Relaxed structures from a DFT study of C on Zr's site in HfZrO4 (P-1)

They can include metastable forms and reference structures, such as a clean host or a free molecule. Learned potentials proposed many of the starting structures, and made any amorphous part.

A periodic cell (CHf12O48Zr11, charge +2), relaxed in r2SCAN with forces of up to 0.36 eV/Å left:
72
Lattice="-6.0065 5.1987 -5.2178 -6.0416 -5.2094 -5.2139 -3.3502 0.0228 10.493" pbc="T T T"
O -8.907 -0.993 -6.978
O -9.141 1.823 -6.895
C -10.16 -1.159 -6.792
Hf -7.37 2.83 -6.378
Hf -7.339 -2.467 -6.249
O -10.694 -1.315 -5.614
O -6.295 -3.891 -5.159
O -6.266 1.27 -5.151
O -11.408 1.389 -4.957
O -8.204 3.329 -4.562
O -8.112 -1.752 -4.405
Hf -9.809 -2.852 -4.082
Hf -4.749 -2.765 -4.035
Hf -9.921 2.428 -3.999
Zr -6.958 -0.208 -3.689
Zr -12.091 -0.078 -3.648
O -8.688 0.881 -3.433
O -10.517 -1.331 -2.793
O -5.316 -1.275 -2.683
O -6.009 -3.776 -2.648
O -4.952 3.9 -2.573
O -5.835 1.448 -2.527
O -10.962 1.356 -2.356
O -7.583 4.247 -1.901
O -12.816 -0.898 -1.786
O -7.656 -0.918 -1.808
O -2.446 -0.742 -1.764
Zr -9.362 0.179 -1.498
Zr -4.235 0.23 -1.498
Zr -14.495 0.235 -1.406
Hf -6.406 -2.463 -1.071
Hf -6.561 2.734 -1.044
O -3.036 1.745 -0.767
O -8.148 -3.548 -0.718
O -8.189 1.704 -0.732
O -10.054 -1.275 -0.109
O -4.898 -1.258 -0.069
O -5.368 1.328 0.142
O -10.454 1.289 0.217
O -12.403 -1.605 0.811
O -7.297 -1.648 0.78
O -7.135 3.553 0.772
Hf -8.961 -2.767 1.115
Hf -8.901 2.412 1.173
Zr -6.053 -0.231 1.545
Zr -11.197 -0.133 1.547
Zr -0.925 -0.142 1.528
O -2.669 0.811 1.776
O -7.691 0.954 1.887
O -7.727 -4.171 1.977
O -12.634 1.282 2.255
O -4.475 -1.351 2.579
O -9.788 -1.28 2.576
O -9.53 3.869 2.586
O -10.039 -3.807 2.781
O -10.003 1.37 2.764
O -4.888 1.356 2.79
O -6.845 -0.996 3.417
Zr -8.486 0.226 3.759
Zr -3.346 0.215 3.767
Hf -5.563 2.854 4.135
Hf -5.611 -2.379 4.273
O -7.239 1.706 4.491
O -7.182 -3.648 4.774
O -9.139 -1.282 5.178
O -3.99 -1.272 5.171
O -9.136 3.978 5.288
O -4.463 1.316 5.381
O -6.369 -1.611 6.081
Hf -8.01 2.373 6.272
Zr -5.134 -0.151 6.803
O -6.836 0.977 7.106

A periodic cell (CHf12O48Zr11, charge +1, atomic moments summing to 0.8 μB), relaxed in r2SCAN with forces of up to 0.26 eV/Å left:
72
Lattice="-6.0065 5.1987 -5.2178 -6.0416 -5.2094 -5.2139 -3.3502 0.0228 10.493" pbc="T T T"
O -8.924 -1.029 -6.994
C -10.173 -1.164 -6.805
Hf -7.329 -2.458 -6.256
Hf -7.296 2.871 -6.27
O -8.938 1.648 -5.9
O -10.704 -1.33 -5.629
O -6.287 -3.91 -5.159
O -6.231 1.271 -5.12
O -11.469 1.391 -4.969
O -8.125 -1.738 -4.422
O -8.098 3.467 -4.407
Hf -9.802 -2.861 -4.085
Hf -9.86 2.4 -4.094
Zr -6.934 -0.23 -3.695
Zr -12.101 -0.076 -3.669
O -8.631 0.918 -3.397
O -10.508 -1.327 -2.819
O -5.3 -1.281 -2.714
O -6.032 -3.735 -2.623
O -4.966 3.908 -2.588
O -5.81 1.444 -2.509
O -10.948 1.359 -2.412
O -12.786 -0.851 -1.77
O -7.65 -0.901 -1.809
O -2.514 -0.908 -1.799
O -7.554 4.302 -1.818
Zr -9.375 0.187 -1.512
Zr -4.248 0.215 -1.507
Zr -14.488 0.265 -1.443
Hf -6.436 -2.456 -1.079
Hf -6.575 2.729 -1.04
O -3.013 1.693 -0.761
O -8.199 -3.49 -0.74
O -8.201 1.706 -0.731
O -10.058 -1.271 -0.137
O -4.905 -1.258 -0.087
O -5.364 1.321 0.139
O -10.479 1.309 0.177
O -12.37 -1.672 0.805
O -7.315 -1.649 0.803
O -7.12 3.507 0.799
Hf -9.003 -2.744 1.111
Hf -8.928 2.412 1.171
Zr -6.055 -0.233 1.539
Zr -11.293 -0.071 1.539
Zr -0.879 -0.126 1.571
O -2.641 0.844 1.806
O -7.788 -4.229 1.88
O -7.736 0.941 1.865
O -12.794 1.095 1.941
O -4.466 -1.341 2.542
O -9.801 -1.277 2.585
O -9.514 3.894 2.575
O -10.075 -3.814 2.777
O -10.057 1.414 2.786
O -4.898 1.363 2.769
O -6.819 -0.918 3.412
Zr -8.516 0.225 3.737
Zr -3.348 0.225 3.755
Hf -5.564 2.856 4.12
Hf -5.596 -2.352 4.2
O -7.272 -3.473 4.526
O -7.255 1.723 4.463
O -9.16 -1.264 5.152
O -3.969 -1.263 5.158
O -9.093 3.975 5.266
O -4.487 1.303 5.371
O -6.347 -1.62 6.032
Hf -7.971 2.358 6.281
Hf -8.044 -2.793 6.431
Zr -5.121 -0.192 6.79
O -6.818 0.946 7.11

A periodic cell (CHf24O96Zr23, charge +2), relaxed in r2SCAN with forces of up to 0.12 eV/Å left:
144
Lattice="4.2063 -10.4216 -5.2528 -4.2767 -10.3946 5.2606 -6.9153 -0.0147 -10.4522" pbc="T T T"
Zr -3.636 -10.543 -14.187
O -2.65 -8.985 -13.146
O -4.247 -11.327 -12.334
O -4.305 -6.149 -12.279
Hf -3.069 -7.697 -11.582
Hf -3.283 -12.904 -11.543
O -4.833 -8.732 -11.256
O -4.91 -13.933 -11.245
O -1.344 -11.759 -10.89
O -6.75 -16.93 -10.561
O -6.693 -11.705 -10.573
O -6.715 -6.512 -10.568
O -6.677 -1.282 -10.467
O -2.07 -9.068 -10.255
O -3.977 -17.264 -9.673
O -3.828 -12.131 -9.702
O -3.911 -6.931 -9.673
Hf -5.555 -2.871 -9.457
Hf -5.616 -8 -9.372
Hf -5.696 -18.398 -9.307
Hf -5.649 -13.225 -9.341
Hf -0.589 -8.023 -9.305
Zr -2.712 -5.45 -8.964
Zr -7.873 -15.858 -8.91
Zr -2.748 -15.813 -8.946
Zr -7.845 -10.62 -8.916
Zr -2.753 -10.536 -8.938
Zr -7.861 -5.449 -8.938
O 0.649 -9.557 -8.744
O -4.438 -14.672 -8.639
O -4.459 -9.507 -8.622
O -4.401 -4.305 -8.64
O -1.169 -11.754 -8.081
O -1.142 -6.59 -7.951
O -6.263 -6.529 -7.956
O -6.246 -16.909 -7.935
O -6.243 -11.744 -7.946
O -6.734 -3.78 -7.757
O -5.848 -1.328 -7.808
O -1.603 -14.253 -7.728
O -6.763 -14.23 -7.717
O -1.627 -9.061 -7.68
O -6.757 -9.038 -7.688
O 1.681 -11.308 -7.065
O -3.397 -16.38 -7.015
O -8.588 -11.334 -7.037
O -3.433 -11.254 -7.019
O -8.614 -6.157 -7.04
O -3.435 -6.092 -7.03
O -4.084 -19.033 -6.908
Zr -0.041 -10.213 -6.774
Zr -5.156 -5.002 -6.752
C -5.016 -1.182 -6.813
Zr -5.18 -15.386 -6.73
Zr -5.172 -10.171 -6.716
Hf -2.291 -18.01 -6.44
Hf -7.371 -12.777 -6.307
Hf -2.296 -12.798 -6.338
Hf -7.408 -7.589 -6.257
Hf -2.263 -7.589 -6.285
O 1.144 -8.693 -6.074
O -9.073 -13.906 -5.988
O -4.02 -13.832 -6.019
O -3.974 -8.663 -6.011
O -3.916 -3.525 -5.998
O -8.988 -8.854 -5.76
O -0.735 -16.918 -5.36
O -0.723 -11.71 -5.386
O -5.826 -16.897 -5.323
O -5.83 -11.674 -5.305
O -5.828 -6.485 -5.335
O -0.678 -6.477 -5.342
O -1.193 -14.358 -5.123
O -6.322 -14.322 -5.084
O -6.281 -9.134 -5.069
O -1.161 -9.138 -5.105
O -6.261 -3.886 -5.108
O -1.135 -3.923 -5.114
O -3.128 -17.486 -4.588
O 2.094 -12.148 -4.456
O 2.104 -6.936 -4.485
O -3.041 -12.154 -4.407
O -8.187 -12.034 -4.425
O -2.993 -6.94 -4.405
O -2.962 -1.769 -4.422
Hf 0.389 -13.238 -4.156
Hf 0.394 -8.018 -4.167
Hf -4.753 -13.225 -4.128
Hf -4.695 -8.027 -4.122
Hf -4.654 -2.867 -4.09
Zr -1.895 -15.894 -3.775
Zr -1.817 -10.65 -3.714
Zr -6.965 -10.576 -3.694
Zr -1.783 -5.435 -3.681
O -3.601 -14.783 -3.469
O 1.542 -9.562 -3.486
O 1.561 -14.727 -3.418
O -3.53 -9.544 -3.414
O -3.516 -4.344 -3.399
O -8.424 -9.151 -3.017
O -0.287 -16.984 -2.75
O -0.234 -11.79 -2.735
O -5.577 -11.745 -2.651
O -5.361 -6.57 -2.724
O -0.217 -6.577 -2.728
O -0.768 -19.476 -2.529
O -5.844 -14.27 -2.458
O -0.782 -14.298 -2.509
O -5.798 -9.079 -2.497
O -0.71 -9.075 -2.483
O -0.696 -3.858 -2.5
O -2.609 -16.553 -1.879
O -2.565 -11.332 -1.81
O -2.535 -6.108 -1.793
O -8.042 -11.422 -1.734
Zr -4.264 -15.4 -1.506
Zr 0.778 -15.434 -1.543
Zr -4.256 -10.193 -1.492
Zr 0.865 -10.192 -1.519
Zr -4.259 -4.991 -1.482
Zr 0.894 -5.021 -1.535
Hf -1.414 -18.026 -1.102
Hf -1.369 -12.811 -1.089
Hf -1.359 -7.608 -1.078
Hf -1.352 -2.387 -1.057
Hf -6.453 -12.899 -0.982
O -3.085 -13.898 -0.778
O -3.061 -8.716 -0.761
O -3.054 -3.48 -0.792
O -4.924 -11.696 -0.077
O -0.313 -19.516 0.037
O -0.282 -14.334 0.127
O -5.43 -9.134 0.1
O -0.256 -9.129 0.123
O -0.23 -3.941 0.091
O -2.126 -12.114 0.801
O -2.142 -6.92 0.788
Hf -3.824 -13.202 1.136
Hf -3.851 -8.022 1.092
Zr -6.079 -10.61 1.547
O -2.661 -14.717 1.835
O -2.619 -9.451 1.897
O -4.466 -11.751 2.566
Zr -3.376 -10.18 3.746

A periodic cell (CHf12O48Zr11, charge +2), relaxed in HSE06 with forces of up to 0.40 eV/Å left:
72
Lattice="-6.0065 5.1987 -5.2178 -6.0416 -5.2094 -5.2139 -3.3502 0.0228 10.493" pbc="T T T"
O -8.935 -1.002 -6.989
O -9.136 1.796 -6.883
C -10.169 -1.158 -6.799
Hf -7.366 2.834 -6.375
Hf -7.339 -2.471 -6.25
O -10.696 -1.314 -5.627
O -6.292 -3.901 -5.162
O -6.263 1.257 -5.146
O -11.413 1.383 -4.934
O -8.199 3.352 -4.558
O -8.11 -1.742 -4.414
Hf -9.811 -2.852 -4.08
Hf -4.744 -2.766 -4.036
Hf -9.915 2.432 -3.996
Zr -6.96 -0.213 -3.686
Zr -12.097 -0.073 -3.627
O -8.67 0.887 -3.423
O -10.526 -1.321 -2.792
O -6.009 -3.781 -2.66
O -5.326 -1.267 -2.683
O -4.964 3.903 -2.573
O -5.823 1.427 -2.527
O -10.945 1.347 -2.352
O -7.597 4.244 -1.915
O -12.832 -0.901 -1.791
O -7.67 -0.922 -1.824
O -2.464 -0.751 -1.785
Zr -9.353 0.179 -1.504
Zr -4.233 0.227 -1.504
Zr -14.491 0.238 -1.409
Hf -6.405 -2.467 -1.072
Hf -6.56 2.732 -1.052
O -3.04 1.73 -0.761
O -8.152 -3.563 -0.712
O -8.189 1.693 -0.728
O -10.051 -1.263 -0.114
O -4.901 -1.251 -0.072
O -5.368 1.313 0.144
O -10.454 1.284 0.222
O -12.396 -1.588 0.81
O -7.295 -1.638 0.772
O -7.122 3.569 0.765
Hf -8.959 -2.769 1.115
Hf -8.897 2.416 1.174
Zr -6.062 -0.233 1.546
Zr -11.195 -0.125 1.543
Zr -0.927 -0.134 1.533
O -2.656 0.818 1.792
O -7.681 0.955 1.899
O -7.714 -4.165 1.997
O -12.609 1.293 2.273
O -9.808 -1.273 2.576
O -4.49 -1.34 2.577
O -9.539 3.885 2.582
O -10.029 -3.817 2.78
O -4.879 1.347 2.792
O -9.991 1.362 2.765
O -6.861 -0.996 3.401
Zr -8.485 0.226 3.755
Zr -3.346 0.214 3.762
Hf -5.564 2.854 4.136
Hf -5.614 -2.374 4.269
O -7.241 1.693 4.498
O -7.183 -3.658 4.775
O -9.14 -1.276 5.172
O -3.99 -1.261 5.165
O -9.141 3.989 5.287
O -4.462 1.307 5.382
O -6.364 -1.597 6.07
Hf -8.008 2.37 6.28
Zr -5.137 -0.15 6.804
O -6.822 0.978 7.118

A periodic cell (CHf12O48Zr11, charge +1, net moment 1 μB), relaxed in HSE06 with forces of up to 0.35 eV/Å left:
72
Lattice="-6.0065 5.1987 -5.2178 -6.0416 -5.2094 -5.2139 -3.3502 0.0228 10.493" pbc="T T T"
O -8.952 -1.048 -7.011
C -10.184 -1.176 -6.819
Hf -7.329 -2.46 -6.255
Hf -7.295 2.88 -6.249
O -8.923 1.579 -5.885
O -10.708 -1.334 -5.647
O -6.282 -3.914 -5.159
O -6.233 1.265 -5.114
O -11.476 1.394 -4.944
O -8.123 -1.727 -4.428
O -8.098 3.519 -4.405
Hf -9.809 -2.86 -4.087
Hf -9.848 2.407 -4.082
Zr -6.93 -0.235 -3.69
Zr -12.106 -0.062 -3.652
O -8.608 0.92 -3.394
O -10.517 -1.313 -2.819
O -5.309 -1.28 -2.708
O -6.025 -3.737 -2.63
O -4.984 3.899 -2.592
O -5.797 1.419 -2.507
O -10.924 1.356 -2.409
O -7.66 -0.901 -1.824
O -2.547 -0.934 -1.814
O -12.797 -0.841 -1.772
O -7.568 4.307 -1.827
Zr -9.364 0.186 -1.519
Zr -4.248 0.209 -1.508
Zr -14.488 0.266 -1.445
Hf -6.44 -2.458 -1.075
Hf -6.575 2.731 -1.045
O -3.016 1.675 -0.754
O -8.207 -3.498 -0.736
O -8.201 1.698 -0.729
O -10.045 -1.268 -0.154
O -4.902 -1.258 -0.089
O -5.368 1.304 0.14
O -10.474 1.304 0.177
O -12.357 -1.662 0.801
O -7.309 -1.64 0.8
O -7.106 3.525 0.798
Hf -9.004 -2.744 1.112
Hf -8.925 2.417 1.175
Zr -6.063 -0.233 1.542
Zr -11.283 -0.065 1.526
Zr -0.89 -0.111 1.574
O -2.63 0.861 1.828
O -7.782 -4.227 1.897
O -7.728 0.939 1.871
O -12.776 1.08 1.891
O -4.477 -1.324 2.549
O -9.811 -1.271 2.589
O -9.533 3.907 2.582
O -10.067 -3.825 2.778
O -10.046 1.409 2.784
O -4.89 1.358 2.771
O -6.83 -0.91 3.405
Zr -8.519 0.227 3.733
Zr -3.347 0.23 3.758
Hf -5.567 2.857 4.118
Hf -5.595 -2.346 4.2
O -7.281 -3.472 4.514
O -7.26 1.711 4.466
O -9.167 -1.247 5.149
O -3.967 -1.25 5.161
O -9.093 3.986 5.268
O -4.489 1.293 5.375
O -6.339 -1.612 6.029
Hf -7.963 2.354 6.286
Hf -8.041 -2.79 6.423
Zr -5.126 -0.194 6.796
O -6.806 0.939 7.124

A periodic cell (CHf12O48Zr11, charge +2), relaxed in DD-RSH-CAM with forces of up to 0.66 eV/Å left:
72
Lattice="-6.0065 5.1987 -5.2178 -6.0416 -5.2094 -5.2139 -3.3502 0.0228 10.493" pbc="T T T"
O -8.966 -1.041 -7.019
O -9.103 1.756 -6.881
C -10.182 -1.186 -6.823
Hf -7.366 2.838 -6.381
Hf -7.344 -2.474 -6.247
O -10.701 -1.347 -5.663
O -6.281 -3.895 -5.162
O -6.246 1.258 -5.141
O -11.414 1.395 -4.924
O -8.212 3.358 -4.577
O -8.121 -1.719 -4.433
Hf -9.804 -2.853 -4.08
Hf -4.739 -2.755 -4.039
Hf -9.914 2.438 -3.986
Zr -6.962 -0.212 -3.682
Zr -12.105 -0.064 -3.623
O -8.658 0.903 -3.398
O -10.541 -1.314 -2.806
O -6.001 -3.779 -2.659
O -5.332 -1.267 -2.684
O -4.986 3.884 -2.585
O -5.81 1.419 -2.515
O -10.931 1.344 -2.34
O -7.602 4.23 -1.931
O -12.842 -0.902 -1.805
O -7.684 -0.937 -1.842
O -2.487 -0.78 -1.815
Zr -9.35 0.177 -1.5
Zr -4.236 0.222 -1.502
Zr -14.489 0.243 -1.405
Hf -6.416 -2.462 -1.066
Hf -6.565 2.727 -1.047
O -8.143 -3.578 -0.686
O -8.181 1.674 -0.704
O -3.026 1.695 -0.738
O -10.06 -1.262 -0.119
O -4.918 -1.253 -0.073
O -10.447 1.286 0.237
O -5.359 1.314 0.154
O -12.399 -1.577 0.794
O -7.308 -1.62 0.76
O -7.124 3.582 0.754
Hf -8.958 -2.767 1.12
Hf -8.894 2.417 1.18
Zr -6.069 -0.231 1.547
Zr -11.197 -0.122 1.543
Zr -0.926 -0.125 1.536
O -2.637 0.838 1.819
O -7.667 0.968 1.916
O -7.705 -4.146 2.02
O -12.589 1.316 2.269
O -9.825 -1.27 2.578
O -4.503 -1.335 2.572
O -9.55 3.89 2.577
O -10.021 -3.822 2.785
O -9.965 1.367 2.773
O -4.859 1.354 2.801
O -6.866 -1.002 3.388
Zr -8.475 0.23 3.759
Zr -3.341 0.218 3.764
Hf -5.567 2.86 4.133
Hf -5.617 -2.373 4.269
O -7.231 1.687 4.507
O -7.181 -3.659 4.784
O -9.148 -1.274 5.173
O -3.997 -1.26 5.158
O -9.155 3.989 5.281
O -4.451 1.31 5.389
O -6.372 -1.577 6.049
Hf -8 2.37 6.276
Zr -5.142 -0.148 6.805
O -6.812 0.995 7.135

A periodic cell (CHf12O48Zr11, charge +1, net moment 1 μB), relaxed in DD-RSH-CAM with forces of up to 0.51 eV/Å left:
72
Lattice="-6.0065 5.1987 -5.2178 -6.0416 -5.2094 -5.2139 -3.3502 0.0228 10.493" pbc="T T T"
O -8.972 -1.086 -7.033
C -10.187 -1.207 -6.833
Hf -7.335 -2.462 -6.254
Hf -7.286 2.892 -6.248
O -8.906 1.58 -5.861
O -10.703 -1.366 -5.676
O -6.274 -3.908 -5.156
O -6.223 1.276 -5.109
O -11.467 1.4 -4.933
O -8.13 -1.712 -4.443
O -8.117 3.55 -4.431
Hf -9.799 -2.863 -4.082
Hf -9.847 2.413 -4.072
Zr -6.934 -0.229 -3.689
Zr -12.116 -0.056 -3.644
O -8.593 0.945 -3.372
O -10.531 -1.307 -2.834
O -5.32 -1.272 -2.712
O -6.011 -3.741 -2.623
O -4.988 3.881 -2.593
O -5.782 1.409 -2.494
O -10.912 1.355 -2.402
O -2.555 -0.955 -1.839
O -7.675 -0.917 -1.844
O -12.805 -0.845 -1.783
O -7.572 4.287 -1.846
Zr -9.361 0.189 -1.517
Zr -4.242 0.201 -1.505
Zr -14.487 0.275 -1.443
Hf -6.445 -2.46 -1.074
Hf -6.576 2.722 -1.045
O -8.192 -3.521 -0.711
O -3.001 1.647 -0.729
O -8.194 1.681 -0.707
O -10.055 -1.269 -0.162
O -4.915 -1.261 -0.095
O -10.47 1.301 0.186
O -5.357 1.303 0.152
O -12.359 -1.66 0.785
O -7.32 -1.622 0.782
O -7.106 3.536 0.781
Hf -9.003 -2.744 1.11
Hf -8.926 2.415 1.176
Zr -6.073 -0.229 1.543
Zr -11.29 -0.063 1.523
Zr -0.895 -0.105 1.577
O -7.777 -4.213 1.913
O -2.613 0.881 1.86
O -7.718 0.953 1.889
O -12.783 1.074 1.875
O -4.491 -1.32 2.545
O -9.824 -1.266 2.587
O -9.539 3.915 2.576
O -10.06 -3.826 2.78
O -10.032 1.412 2.79
O -4.873 1.361 2.782
O -6.839 -0.914 3.388
Zr -8.516 0.229 3.734
Zr -3.342 0.23 3.763
Hf -5.572 2.858 4.116
Hf -5.604 -2.342 4.197
O -7.288 -3.459 4.51
O -7.254 1.702 4.474
O -3.975 -1.255 5.159
O -9.179 -1.239 5.151
O -9.1 3.987 5.265
O -4.476 1.292 5.379
O -6.347 -1.6 6.013
Hf -7.954 2.35 6.285
Hf -8.043 -2.783 6.422
Zr -5.129 -0.193 6.796
O -6.792 0.952 7.14
